Relaxed structures from a DFT study of interstitial O near the interface of amorphous HfO2 on amorphous InGaZn4O7

They can include metastable forms and reference structures, such as a clean host or a free molecule. Learned potentials proposed many of the starting structures, and made any amorphous part.

A periodic cell (Ga11Hf40In11O157Zn44), relaxed in r2SCAN:
263
Lattice="11 0 0 0 11 0 0 0 26.5684" pbc="T T T"
O 4.366 8.599 0.129
O 10.948 7.082 0.548
O 2.963 6.4 0.66
In 1.546 2.439 0.923
O 9.706 9.478 0.925
O 6.711 8.974 0.978
Zn 7.301 7.115 1.146
Zn 0.167 10.743 1.104
O 6.185 5.523 1.298
O 1.293 4.424 1.449
Zn 2.886 8.298 1.466
O 5.102 0.014 1.558
Zn 5.635 1.88 1.586
O 1.855 9.889 1.586
In 7.957 10.522 1.593
O 10.732 1.591 1.97
Zn 4.367 5.752 1.994
Zn 10.173 7.918 2.189
O 7.628 1.466 2.341
Zn 3.288 10.973 2.326
O 5.018 3.451 2.557
O 8.796 4.122 2.646
Zn 5.509 9.112 2.594
O 2.475 1.738 2.736
Ga 9.163 2.362 2.704
Zn 6.774 4.314 2.716
O 8.426 7.286 2.807
O 4.26 7.67 2.82
Zn 1.408 5.27 3.141
O 0.093 6.627 3.612
O 7.127 9.937 3.576
Zn 0.705 2.081 3.657
O 3.363 5.378 3.709
O 10.328 9.314 4.016
O 4.193 10.32 4.03
In 3.568 3.171 4.064
In 8.99 5.706 4.102
O 1.398 3.698 4.328
Zn 5.941 0.219 4.374
O 9.884 1.858 4.502
Ga 3.699 7.008 4.547
Zn 8.223 8.673 4.511
O 7.056 4.863 4.583
O 2.273 8.318 4.685
O 5.277 1.971 4.847
Ga 0.447 8.025 4.782
Zn 9.885 10.991 4.859
Ga 3.183 9.756 5.406
Zn 6.488 3.299 5.466
O 5.161 7.402 5.58
O 8.202 7.177 5.698
Zn 0.912 4.796 5.901
O 9.928 4.971 5.854
Zn 6.497 6.078 6.087
Zn 9.596 3.028 6.191
O 8.713 10.241 6.167
O 3.082 2.788 6.286
O 2.59 0.226 6.367
O 2.365 5.993 6.39
O 5.922 10.843 6.461
Zn 4.545 1.425 6.594
O 0.076 7.868 6.559
Ga 1.566 1.734 6.831
O 7.789 2.389 6.781
O 5.417 4.457 6.819
Zn 5.583 8.885 6.758
Ga 7.619 0.477 6.975
O 0.408 3.153 7.004
Zn 3.508 4.607 7.128
O 3.562 9.052 7.126
O 10.888 0.554 7.214
In 9.418 6.615 7.333
Zn 10.339 9.582 7.332
Zn 2.065 7.52 7.638
O 7.607 5.538 8.045
Ga 2.672 10.371 8.229
O 5.134 2.019 8.422
In 6.564 3.663 8.414
O 6.35 8.353 8.452
O 1.211 9.309 8.558
O 1.995 1.168 8.72
O 9.396 8.455 8.74
O 7.688 0.312 8.795
Zn 0.614 4.019 8.775
O 10.669 5.691 8.766
O 2.582 4.22 8.939
Ga 0.053 1.019 9.01
Zn 3.384 2.504 9.268
O 3.168 7.25 9.285
Zn 5.7 0.535 9.509
Zn 4.609 8.464 9.523
O 4.04 10.384 9.591
O 10.655 2.626 9.744
In 6.702 6.477 9.668
In 7.72 9.373 9.818
O 5.293 4.904 10.024
In 10.978 8.999 10.237
O 10.281 10.966 10.283
O 7.313 3.162 10.421
Zn 8.15 1.383 10.489
In 3.267 5.582 10.461
Ga 10.256 6.003 10.501
O 8.414 6.187 10.935
O 6.023 8.02 10.921
O 6.775 0.021 11.075
O 3.985 2.069 11.058
O 0.493 7.216 11.118
Zn 5.536 3.392 11.377
O 8.959 8.983 11.499
Zn 8.428 4.306 11.634
In 3.501 10.97 11.624
Zn 10.788 2.61 11.675
O 10.429 4.568 11.682
O 1.708 9.863 11.822
O 2.271 4.615 12.074
Zn 2.104 7.981 12.137
O 3.744 6.847 12.246
Zn 9.577 10.704 12.196
O 9.08 1.611 12.257
Zn 2.702 2.703 12.424
Zn 8.336 7.488 12.581
Ga 5.191 7.928 12.658
O 4.787 9.731 12.688
O 0.993 1.834 12.951
Zn 6.466 10.774 12.969
Zn 0.573 5.457 13.064
O 5.153 4.011 13.175
O 3.723 0.948 13.503
O 6.606 7.027 13.453
O 8.197 4.11 13.551
Zn 3.495 5.171 13.6
Zn 1.122 10.895 13.691
O 6.566 1.623 13.794
O 1.419 7.147 13.751
O 10.284 9.994 13.849
Ga 8.298 2.285 13.868
O 9.577 6.686 13.88
Zn 6.505 5.091 13.977
Zn 10.79 8.137 14.328
O 7.247 9.575 14.277
O 2.956 3.222 14.389
O 10.945 4.287 14.624
Hf 4.825 2.256 14.686
Zn 4.139 10.264 14.679
O 4.575 8.202 14.769
O 2.228 9.725 14.862
Hf 1.145 2.708 14.993
O 9.36 1.528 15.163
Hf 9.301 5.275 15.345
O 3.119 5.757 15.449
Hf 2.607 7.713 15.41
Hf 8.81 10.331 15.366
O 1.037 0.862 15.593
O 7.286 5.882 15.626
Hf 6.559 7.838 15.566
O 4.809 0.696 16.03
O 5.11 3.775 16.04
O 8.52 8.345 16.125
O 8.225 3.75 16.216
O 0.687 7.916 16.157
O 7.589 0.444 16.549
O 10.316 9.987 16.606
O 1.838 3.322 16.811
Hf 1.361 10.281 16.871
O 5.414 6.569 17.034
O 5.921 9.105 17.036
Hf 3.395 4.642 17.137
O 9.841 6.02 17.128
Hf 8.758 2.069 17.224
O 2.941 8.786 17.175
Hf 6.62 4.703 17.381
Hf 10.15 8.023 17.481
Hf 5.885 0.07 17.685
O 1.97 0.707 18.09
O 10.262 3.506 18.065
Hf 4.495 7.925 18.198
O 10.172 1.018 18.297
O 7.257 2.838 18.322
O 2.995 6.238 18.331
Hf 0.919 2.304 18.529
O 4.901 4.261 18.503
O 0.38 9.385 18.647
O 7.698 5.787 18.734
O 8.786 8.653 18.927
O 7.503 0.27 19.027
O 4.737 9.886 18.972
O 5.105 1.488 19.221
O 2.325 3.802 19.217
Hf 9.576 5.104 19.19
O 0.285 6.832 19.308
Hf 9.373 10.599 19.581
O 5.652 7.429 19.846
Hf 4.197 3.224 20.094
Hf 1.842 5.667 20.097
Hf 7.214 1.979 20.332
Hf 7.677 7.703 20.32
O 8.659 3.623 20.374
Hf 1.082 8.773 20.393
O 0.639 1.992 20.53
O 2.754 7.563 20.639
O 2.4 10.312 20.586
Hf 4.36 10.969 20.568
O 10.954 4.663 20.737
O 8.99 1.11 20.857
O 8.975 6.389 20.948
O 5.903 3.41 21.117
O 10.884 10.338 21.066
O 3.338 1.669 21.199
O 3.575 4.986 21.194
O 8.361 9.504 21.292
O 6.163 0.514 21.446
Hf 10.012 2.733 21.581
Hf 4.696 7.37 21.682
Hf 1.586 0.716 21.863
O 4.705 9.439 21.904
O 10.962 7.971 22.064
O 6.709 7.988 22.185
O 1.407 5.92 22.314
Hf 10.214 5.888 22.487
O 5.753 5.871 22.633
O 7.863 2.532 22.668
Hf 6.578 10.039 22.746
Hf 9.891 9.858 22.865
O 10.842 1.143 22.963
O 1.736 3.232 22.998
Hf 6.545 4.058 22.985
O 1.624 9.706 23.026
Hf 2.958 4.662 23.142
O 10.298 3.934 23.202
O 3.578 7.269 23.378
O 8.274 5.481 23.469
Hf 1.546 7.687 23.466
O 4.625 3.47 23.647
O 8.283 10.882 23.553
O 2.358 0.977 23.811
O 8.85 8.252 23.787
Hf 7.108 7.081 24.114
O 5.721 0.594 24.244
Hf 0.537 2.445 24.53
O 10.954 6.71 24.472
O 6.06 8.897 24.532
Hf 7.755 1.48 24.679
O 2.448 5.655 24.849
O 10.765 9.684 24.771
Hf 4.065 1.868 24.867
Zn 9.133 4.122 24.894
O 7.185 3.55 24.978
Hf 1.84 10.404 25.023
O 9.548 2.065 25.124
O 5.6 6.095 25.246
O 2.13 8.381 25.299
Hf 3.907 7.124 25.494
O 2.393 2.88 25.643
O 10.965 4.099 25.718
Hf 9.853 8.088 25.658
O 3.656 0.012 25.778
O 8.162 7.049 25.942
O 0.841 0.845 26.115
Hf 5.541 10.171 26.11
O 7.314 0.317 26.299
Zn 5.931 4.383 26.265
O 5.109 2.589 26.396
Hf 1.086 5.605 26.394

A periodic cell (Ga22Hf80In22O315Zn88), relaxed in HSE06:
527
Lattice="11 11 0 -11 11 0 0 0 26.5684" pbc="T T T"
O -6.618 8.598 0.147
O 4.387 8.613 0.128
O -0.054 7.103 0.542
O -0.051 18.104 0.547
O 2.939 6.49 0.655
O 2.945 17.458 0.659
In 1.446 13.52 0.841
In 1.496 2.494 0.851
O -4.238 8.945 0.924
O 6.785 8.963 0.884
O -1.291 9.481 0.872
O -1.268 20.483 0.864
Zn 0.155 10.768 1.026
Zn -3.658 7.085 1.103
Zn -3.657 18.09 1.096
Zn 0.185 21.767 1.059
O -4.832 5.532 1.317
Zn 5.997 12.74 1.332
O -4.839 16.543 1.312
Zn -8.141 8.343 1.449
Zn 2.859 8.389 1.436
Zn -5.1 12.775 1.415
O 1.304 4.458 1.457
O -9.133 9.939 1.547
O 1.863 9.989 1.54
O -5.836 10.958 1.516
O 5.148 10.966 1.502
O 1.259 15.476 1.462
In -3.024 10.486 1.571
In 8.011 10.483 1.555
O -0.096 1.565 2.025
Zn 4.419 6.045 1.963
O -0.159 12.567 1.993
Zn 4.414 16.982 1.973
Zn -0.827 7.908 2.176
Zn -7.669 11.051 2.178
Zn 3.33 11.097 2.183
Zn -0.828 18.904 2.179
O -3.195 12.411 2.28
O 7.879 12.395 2.286
Zn -5.477 9.117 2.513
Zn 5.542 9.152 2.465
O -8.35 12.859 2.479
O 2.607 12.924 2.501
O 5.491 14.18 2.502
O -5.597 14.216 2.578
O -2.063 4.103 2.694
Zn -4.033 4.359 2.681
O -2.118 15.102 2.709
Zn -4.092 15.365 2.697
Ga -1.656 2.342 2.769
O -2.559 7.215 2.778
Ga -1.718 13.338 2.782
O -2.566 18.229 2.776
O -6.771 7.745 2.893
O 4.238 7.825 2.872
Zn 1.49 5.172 3.197
Zn 1.501 16.225 3.169
O 7.063 9.93 3.547
O 3.467 5.433 3.61
O -3.951 9.928 3.575
O 3.442 16.32 3.631
Zn 1.018 1.838 3.727
O 0.133 6.502 3.659
Zn 0.963 12.699 3.651
In 3.917 14.11 3.722
In -7.246 14.22 3.733
O 0.11 17.491 3.684
O -0.745 9.159 3.924
O -0.735 20.165 3.915
O -6.989 10.534 4.017
O 3.992 10.643 4.041
In -1.928 5.689 4.131
In -1.983 16.697 4.134
O 1.75 3.534 4.43
Zn -2.776 8.637 4.4
Zn 8.218 8.659 4.417
Zn -5.203 11.219 4.394
Zn 5.844 11.191 4.406
O 1.271 14.58 4.447
O -1 1.874 4.51
O -1.084 12.838 4.504
O -3.889 4.884 4.604
Ga 3.631 7.064 4.595
O 2.2 8.362 4.58
O -3.941 15.89 4.617
Ga 3.62 17.999 4.612
O 2.195 19.321 4.601
Zn 10.157 10.936 4.728
Ga 0.415 7.953 4.769
Zn -0.854 10.918 4.782
Ga 0.4 18.951 4.78
O 5.234 13.029 5.026
O -5.974 13.069 5.036
O -9.697 11.29 5.103
O 1.265 11.298 5.085
Ga -8.247 10.003 5.175
Ga 2.736 10.046 5.17
O 2.395 13.986 5.195
Zn -4.629 14.368 5.502
Zn 6.495 14.366 5.533
O -2.709 7.18 5.668
O -5.956 7.36 5.714
O 5.045 7.403 5.712
O -2.749 18.207 5.677
Zn 1.074 4.693 5.91
O -0.928 4.962 5.869
O -1.058 15.982 5.906
Zn 0.903 15.829 6.048
Zn -1.377 3.057 6.116
Zn -4.459 6.139 6.085
O 8.928 10.422 6.124
Zn -1.432 14.039 6.105
Zn -4.492 17.15 6.087
O -2.063 10.419 6.187
O 2.396 6.096 6.275
O 2.368 17.081 6.284
O -4.975 10.844 6.384
O 6.051 10.827 6.414
O 0.106 7.941 6.572
Ga 1.332 12.516 6.556
O 0.079 18.924 6.581
Ga 1.215 1.34 6.654
O -3.243 13.424 6.746
Zn -5.629 8.971 6.753
Zn 5.361 8.988 6.776
Zn -6.303 12.311 6.776
Zn 4.741 12.328 6.756
O 7.841 13.422 6.779
O 0.511 2.993 6.927
O -7.693 9.487 6.894
O 3.286 9.513 6.884
O -5.639 15.517 6.9
O 5.395 15.51 6.894
Ga -3.306 11.511 6.954
Ga 7.719 11.508 6.967
O 0.401 14.039 6.984
In -1.515 6.598 7.327
Zn -0.703 9.61 7.398
O -8.122 12.117 7.408
O 2.933 12.164 7.406
In -1.584 17.602 7.351
Zn -0.787 20.57 7.373
Zn 3.714 5.313 7.503
Zn 2.014 7.681 7.547
Zn 3.713 16.265 7.473
Zn 2.017 18.669 7.564
O 0.135 0.302 7.722
O 0.29 11.338 7.654
O -3.343 5.544 7.999
O -3.387 16.549 8.018
O -4.639 8.354 8.362
O 6.342 8.351 8.386
Ga 2.638 10.503 8.445
In -4.415 14.674 8.433
In 6.608 14.685 8.448
Ga -8.318 10.462 8.48
O -5.751 13.033 8.512
O 5.289 13.043 8.506
Zn 0.658 3.902 8.723
O -0.312 5.583 8.735
O -1.573 8.415 8.745
O -0.322 16.605 8.737
O 1.463 9.104 8.838
O -3.304 11.283 8.762
O 7.726 11.266 8.774
Zn 0.639 14.909 8.765
O 3.514 17.9 8.847
O -1.605 19.407 8.755
O 1.47 20.097 8.844
O 2.623 4.159 8.91
O 3.501 6.909 8.868
O 2.618 15.161 8.909
Zn -7.663 13.366 9.219
Zn 3.352 13.367 9.198
Ga 0.265 11.953 9.389
Ga 0.268 0.933 9.454
Zn -6.349 8.361 9.475
Zn 4.625 8.382 9.488
In -4.24 6.483 9.613
O -6.793 10.256 9.608
O 4.18 10.274 9.589
Zn -5.243 11.545 9.629
Zn 5.741 11.542 9.616
In -4.278 17.474 9.641
O -0.286 2.603 9.818
In -3.264 9.363 9.788
In 7.701 9.353 9.813
O -8.932 11.783 9.835
O 2.057 11.807 9.835
O -0.326 13.598 9.823
O -5.652 15.908 10.049
O 5.375 15.921 10.039
In -0.04 8.963 10.303
O -0.863 10.898 10.345
In -0.057 19.954 10.292
O 10.148 10.884 10.402
Zn -2.723 12.377 10.428
Zn 8.25 12.367 10.445
O -3.629 14.14 10.408
O 7.382 14.145 10.421
In 3.305 5.525 10.463
Ga -0.711 5.941 10.464
In 3.326 16.526 10.45
Ga -0.727 16.947 10.47
O -2.556 6.143 10.884
O -4.911 8.011 10.861
O 6.053 8.007 10.881
O -2.573 17.137 10.891
O 4.089 13.112 11.038
O 0.531 7.141 11.074
O -4.07 10.995 11.099
O 6.898 10.996 11.097
O -6.916 13.099 11.053
O 0.511 18.149 11.086
Zn -5.425 14.362 11.374
Zn 5.579 14.368 11.37
O -2.043 8.887 11.482
In -7.658 10.996 11.54
In 3.327 11.002 11.52
O -2.069 19.883 11.491
Zn -2.565 4.295 11.643
Zn -2.567 15.283 11.637
O -0.57 4.573 11.714
O -0.568 15.572 11.709
Zn -0.232 2.642 11.774
Zn -0.227 13.635 11.771
O -9.391 9.829 11.942
O 1.595 9.823 11.931
O 3.717 17.954 12.033
O 2.305 4.617 12.085
O 3.708 6.929 12.073
O 2.319 15.627 12.079
Zn 2.057 7.974 12.175
Zn -1.561 10.643 12.22
Zn 9.431 10.632 12.244
Zn 2.059 18.977 12.169
O -1.912 12.614 12.295
O 9.083 12.611 12.295
Zn -8.25 13.685 12.405
Zn 2.754 13.689 12.394
Zn -2.691 7.413 12.546
Ga -5.824 7.968 12.562
Ga 5.157 7.966 12.593
O -6.277 9.756 12.591
O 4.7 9.756 12.589
Zn -2.699 18.406 12.557
Zn -4.616 10.799 12.942
Zn 6.365 10.797 12.945
O 1.022 1.851 12.977
O 1.027 12.852 12.974
Zn 0.555 5.466 13.08
Zn 0.558 16.467 13.074
O -5.853 15.025 13.178
O 5.147 15.03 13.175
O -4.454 7.047 13.419
O 6.543 7.043 13.429
O 3.72 11.96 13.448
O -7.28 11.952 13.464
O -2.817 4.115 13.564
Zn 3.482 5.117 13.635
O -2.816 15.114 13.56
Zn 3.479 16.108 13.642
Zn -9.948 10.877 13.697
Zn 1.048 10.879 13.695
O 1.391 7.136 13.781
O -4.457 12.631 13.786
O 6.54 12.631 13.784
O 1.4 18.135 13.778
O -1.45 6.675 13.887
O -0.798 9.99 13.871
Ga -2.73 13.285 13.861
Ga 8.267 13.285 13.86
O -1.448 17.673 13.89
O -0.795 20.983 13.883
Zn -4.507 5.105 13.974
Zn -4.507 16.1 13.978
Zn -0.256 8.139 14.336
O -3.832 9.603 14.288
O 7.165 9.605 14.286
Zn -0.25 19.133 14.337
O 2.953 3.212 14.407
O 2.952 14.212 14.404
O -0.073 4.281 14.642
Zn -6.924 10.273 14.61
Zn 4.066 10.278 14.601
O -0.071 15.282 14.638
O -6.487 8.214 14.726
O 4.513 8.212 14.717
Hf -6.194 13.247 14.682
Hf 4.805 13.247 14.678
O -8.815 9.739 14.904
O 2.182 9.737 14.897
Hf 1.133 2.703 14.986
Hf 1.132 13.702 14.983
O -1.7 12.539 15.184
O 9.296 12.538 15.184
Hf -1.724 5.273 15.353
Hf 2.574 7.725 15.425
Hf -2.257 10.341 15.372
Hf 8.741 10.338 15.377
Hf -1.722 16.271 15.354
O 3.098 16.768 15.45
Hf 2.578 18.727 15.426
O 3.096 5.768 15.45
Hf -4.494 7.859 15.525
Hf 6.508 7.856 15.53
O -3.737 5.908 15.613
O -10.031 11.87 15.6
O 0.973 11.869 15.597
O -3.734 16.905 15.618
O -6.228 11.701 16.02
O 4.768 11.699 16.014
O -5.905 14.779 16.044
O 5.094 14.777 16.041
O -2.529 8.36 16.109
O -2.531 19.358 16.113
O -2.809 3.777 16.238
O 0.642 7.956 16.161
O -2.809 14.774 16.236
O 0.643 18.955 16.161
O -0.753 10.008 16.618
O -3.463 11.468 16.553
O 7.535 11.469 16.555
O -0.755 21.007 16.624
O 1.822 3.322 16.811
O 1.822 14.321 16.809
Hf -9.697 10.284 16.867
Hf 1.303 10.283 16.866
O -5.618 6.574 17.017
O 5.382 6.576 17.015
O -5.129 9.108 17.009
O 5.868 9.11 17.007
Hf 3.379 4.636 17.129
O -1.184 6.038 17.137
Hf 3.379 15.634 17.128
O -1.183 17.037 17.137
O -8.101 8.77 17.197
O 2.899 8.771 17.194
Hf -2.274 13.079 17.224
Hf 8.727 13.08 17.223
Hf -4.411 4.718 17.373
Hf -4.41 15.717 17.375
Hf -0.913 8.048 17.461
Hf -0.909 19.046 17.465
Hf -5.154 11.074 17.667
Hf 5.843 11.075 17.666
O -0.759 3.515 18.058
O -9.068 11.707 18.078
O 1.931 11.706 18.077
O -0.759 14.515 18.057
Hf -6.525 7.928 18.188
Hf 4.473 7.928 18.188
O -0.861 1.039 18.301
O 2.978 6.227 18.328
O -0.86 12.038 18.299
O -3.766 13.855 18.327
O 7.234 13.854 18.327
O 2.977 17.226 18.325
Hf 0.898 2.308 18.514
Hf 0.897 13.309 18.513
O -6.122 15.261 18.501
O 4.877 15.258 18.499
O 0.315 9.397 18.643
O 0.319 20.398 18.646
O -3.328 5.801 18.743
O -3.328 16.806 18.746
O -2.257 8.66 18.919
O -2.255 19.66 18.923
O -6.27 9.879 18.966
O 4.73 9.879 18.965
O -3.516 11.278 19.013
O 7.483 11.276 19.015
O 2.313 3.797 19.212
Hf -1.46 5.093 19.191
O -5.916 12.483 19.213
O 5.082 12.482 19.211
O 2.312 14.796 19.211
Hf -1.459 16.093 19.191
O 0.31 6.864 19.349
O 0.307 17.865 19.346
Hf -1.648 10.601 19.565
Hf 9.351 10.603 19.568
O -5.369 7.426 19.838
O 5.627 7.423 19.839
Hf 1.845 5.671 20.088
Hf -6.823 14.222 20.089
Hf 4.177 14.221 20.087
Hf 1.845 16.673 20.083
Hf -3.345 7.687 20.302
Hf 7.654 7.682 20.299
Hf -3.808 12.972 20.315
Hf 7.193 12.972 20.314
O -2.36 3.618 20.378
Hf 1.054 8.751 20.368
O -2.361 14.619 20.373
Hf 1.057 19.756 20.37
O 0.62 1.99 20.518
O 0.616 12.992 20.516
O 2.745 7.559 20.637
O -8.615 10.301 20.56
O 2.386 10.295 20.557
Hf -6.657 10.961 20.555
Hf 4.344 10.959 20.555
O 2.748 18.563 20.63
O -0.067 4.666 20.728
O -0.067 15.668 20.727
O -2.031 12.108 20.847
O -2.024 6.393 20.925
O 8.97 12.109 20.851
O -2.024 17.392 20.927
O -0.134 10.326 21.05
O -5.113 14.4 21.108
O 5.888 14.401 21.105
O -0.134 21.326 21.054
O 3.561 4.979 21.194
O -7.682 12.656 21.175
O 3.315 12.653 21.172
O 3.564 15.986 21.185
O -2.656 9.501 21.286
O 8.341 9.504 21.29
O -4.854 11.504 21.431
O 6.146 11.505 21.43
Hf -0.997 2.721 21.568
Hf -1.004 13.721 21.568
Hf -6.318 7.379 21.671
Hf 4.682 7.375 21.675
Hf -9.429 11.7 21.832
Hf 1.565 11.696 21.823
O -6.303 9.436 21.896
O 4.701 9.433 21.895
O -0.058 7.974 22.065
O -0.056 18.974 22.069
O -4.303 7.98 22.165
O 6.7 7.975 22.162
O 1.393 5.928 22.315
O 1.396 16.933 22.31
Hf -0.784 5.878 22.455
Hf -0.781 16.878 22.453
O -5.268 5.876 22.643
O 5.737 5.874 22.647
Hf -4.429 10.034 22.727
Hf 6.579 10.031 22.719
O -3.156 13.521 22.666
O 7.837 13.517 22.67
Hf -1.134 9.848 22.84
Hf -1.132 20.846 22.843
O -0.162 1.146 22.943
O -0.165 12.149 22.936
O 1.73 3.256 22.981
O -9.364 9.71 22.996
O 1.627 9.712 22.995
O 1.742 14.27 22.983
Hf -4.465 15.056 22.966
Hf 6.536 15.062 22.963
Hf 2.952 4.678 23.145
Hf 2.964 15.691 23.139
O -0.712 3.929 23.19
O -0.704 14.929 23.189
O -2.734 5.483 23.424
O 3.553 7.258 23.362
O -2.731 16.476 23.428
O 3.555 18.255 23.36
Hf 1.525 7.701 23.455
Hf 1.528 18.702 23.457
O -2.731 10.873 23.556
O 8.272 10.866 23.571
O -6.385 14.474 23.631
O 4.619 14.477 23.623
O -2.181 8.262 23.788
O -8.638 11.982 23.771
O 2.343 11.991 23.766
O -2.173 19.255 23.787
Hf -3.901 7.065 24.095
Hf -3.898 18.062 24.093
O -5.279 11.577 24.228
O 5.725 11.576 24.225
Hf 0.535 2.458 24.492
O -0.047 6.713 24.47
O -4.969 8.872 24.507
O 6.046 8.877 24.499
Hf 0.54 13.46 24.477
O -0.039 17.706 24.48
Hf 7.748 12.505 24.638
O -0.224 9.653 24.727
Hf -3.25 12.493 24.651
O -0.214 20.645 24.723
Hf -6.943 12.869 24.846
Hf 4.047 12.877 24.836
Zn -1.866 4.131 24.886
O 2.457 5.665 24.87
Zn -1.868 15.123 24.88
O 2.462 16.666 24.867
Hf -9.162 10.422 24.98
Hf 1.831 10.427 24.975
O -3.828 14.564 24.96
O 7.18 14.575 24.959
O -1.466 2.086 25.1
O -1.464 13.088 25.093
O -5.413 6.108 25.254
O 5.586 6.114 25.255
O 2.145 8.411 25.269
O 2.151 19.406 25.273
Hf -7.099 7.153 25.473
Hf 3.897 7.157 25.47
O 2.394 2.884 25.595
Hf -1.156 8.083 25.635
O 2.392 13.885 25.602
Hf -1.151 19.081 25.636
O -0.018 4.098 25.728
O 3.656 11.01 25.729
O -0.015 15.089 25.73
O -7.341 11.008 25.75
O -2.814 6.984 25.904
O -2.808 17.978 25.903
O 0.821 0.86 26.046
O 0.815 11.868 26.039
Hf -5.451 10.164 26.072
Hf 5.548 10.176 26.05
O -3.721 11.358 26.304
O 7.251 11.419 26.334
O 5.108 13.588 26.342
Zn -5.103 15.392 26.256
Zn 5.897 15.389 26.257
Hf 1.086 5.628 26.4
O -5.891 13.585 26.365
Hf 1.08 16.633 26.386
